First-principles data

DFT (r2SCAN) gives Ta3C2P [P6_3/mmc] (same cell size and shape as Zr3C2P) a near-Fermi-level density of states (DOS, window half-width ≈ 0.4 eV) of 0.521 states/eV per atom.
DFT (LDA) predicts that Ba6SrMg2Ca3 [Imm2] has a near-Fermi-level density of states (DOS, window half-width ≈ 0.4 eV) of 1.315 states/eV per atom.
hybrid DFT (HSE06) gives Ta2Nb2Pt [Cm] a near-Fermi-level density of states (DOS, window half-width ≈ 0.4 eV) of 0.622 states/eV per atom and a highest Gamma-point phonon wavenumber of the calculated cell of 242.7 cm-1.
optB88-vdW gives Ti6ReMoNi4 [I4/mmm] a near-Fermi-level density of states (DOS, window half-width ≈ 0.4 eV) of 1.073 states/eV per atom.
DFT (r2SCAN) predicts that Co2TaSi2 [Fmmm] has a near-Fermi-level density of states (DOS, window half-width ≈ 0.4 eV) of 0.468 states/eV per atom and a highest Gamma-point phonon wavenumber of the calculated cell of 578.7 cm-1.
DFT (PBEsol) predicts that HfTaPt10 [C2/m] has a near-Fermi-level density of states (DOS, window half-width ≈ 0.4 eV) of 0.734 states/eV per atom, a Hill shear modulus of 95.86 GPa, a Hill-averaged Young's modulus of 257.2 GPa, a highest Gamma-point phonon wavenumber of the calculated cell of 187.0 cm-1, an excess enthalpy over a mechanical mixture of Cmmm TaPt5 and Cmmm HfPt5 of -0.397 meV per atom and an isotropic Poisson ratio (VRH) of 0.342.
r2SCAN+D3(BJ) predicts that Nb3SeS8 [C2/m] has a near-Fermi-level density of states (DOS, window half-width ≈ 0.4 eV) of 0.524 states/eV per atom and a highest Gamma-point phonon wavenumber of the calculated cell of 374.4 cm-1.
DFT (PBEsol) predicts that PtAu [P4/mmm] ((1+1) SL) has a near-Fermi-level density of states (DOS, window half-width ≈ 0.4 eV) of 0.974 states/eV per atom, an unscreened plasma energy averaged over polarisation directions of 6.954 eV, an intraband plasma frequency ω_p (E ∥ ab) of 7.114 eV, a bare c-axis plasma frequency ω_p,c of 6.623 eV, a direction-averaged resistivity scaling figure of merit (ρ_0λ) of 7.380 10⁻¹⁶ Ω m² and a ρ_0λ within the basal plane of 6.866 10⁻¹⁶ Ω m².
r2SCAN+D3(BJ) gives PtPdSe4 [P-1] a near-Fermi-level density of states (DOS, window half-width ≈ 0.4 eV) of 0.307 states/eV per atom.
HSE03 predicts that Sc2Co3Ir3B4 [Cmmm] has a near-Fermi-level density of states (DOS, window half-width ≈ 0.4 eV) of 0.323 states/eV per atom.
optB86b-vdW predicts that C16 Al2Cu has a near-Fermi-level density of states (DOS, window half-width ≈ 0.4 eV) of 0.340 states/eV per atom.
WC predicts that Pd9AgAu2 [P-3m1] has a near-Fermi-level density of states (DOS, window half-width ≈ 0.4 eV) of 1.268 states/eV per atom.
DFT (LDA) gives ZrWO4 [Pc] a near-Fermi-level density of states (DOS, window half-width ≈ 0.4 eV) of 0.371 states/eV per atom.
AM05 gives MnPd2PtO6 [Cmmm] a near-Fermi-level density of states (DOS, window half-width ≈ 0.4 eV) of 0.403 states/eV per atom, a spin polarisation in the vicinity of the Fermi level of -5.46 % and a highest spin magnetic moment among all atomic sites of 4.064 μ_B.
WC predicts that HfTa2C2 [Immm] has a near-Fermi-level density of states (DOS, window half-width ≈ 0.4 eV) of 0.309 states/eV per atom.
DFT (LDA) gives Sc3Ru2Tl [P4/mmm] a near-Fermi-level density of states (DOS, window half-width ≈ 0.4 eV) of 0.450 states/eV per atom.